Computed values

An isolated sheet of GaYSe$_3$ [P3m1, No. 156] (2 layers) was studied in CHGNet 0.3.0+D3(BJ) (machine-learned potential), where its cleaving energy equals 0.31 J/m^2.
A sheet of beta-GaSe [P63/mmc] (2 layers) was studied in r2SCAN+D3(BJ), where its cleaving energy equals 0.26 J/m^2.
An isolated sheet of ReMoS$_4$ [Cm, No. 8] (2 layers) was studied in LDA, where its cleaving energy equals 0.34 J/m^2.
Within PET-OMat-S+D3(BJ) (machine-learned potential), a sheet of Ga2SeS [P63mc] (3 layers) is found to have a cleaving energy of 0.31 J/m^2.
Within PBE+D3(BJ), an isolated sheet of BiSbTe$_3$ [R3m, No. 160] (2 layers) is found to have a cleaving energy of 0.47 J/m^2.
Within LDA, a sheet of SnCuO2 [P4mm] (2 layers) is found to have a cleaving energy of 0.45 J/m^2.
Within rev-vdW-DF2, an isolated sheet of GeSiO$_3$ [R$\bar{3}$, No. 148] (1 layer) is found to have a cleaving energy of 0.22 J/m^2.
An isolated sheet of PtSnS$_4$ [C2/m, No. 12] (1 layer) was studied in LDA, where its cleaving energy equals 0.31 J/m^2.
An isolated sheet of Sn$_2$GeSe$_6$ [C2/m, No. 12] (2 layers) was studied in PBE+D3(BJ), where its cleaving energy equals 0.38 J/m^2.
Within PBE+D3(BJ), an isolated sheet of niobium diselenide [P6$_3$/mmc, No. 194] (2 layers) is found to have a cleaving energy of 0.68 J/m^2.
An isolated sheet of antimony selenide [Pnma, No. 62] (1 layer) was studied in LDA, where its cleaving energy equals 0.37 J/m^2.
Within rev-vdW-DF2, an isolated sheet of GeTiO$_3$ [R$\bar{3}$, No. 148] (1 layer) is found to have a cleaving energy of 0.18 J/m^2.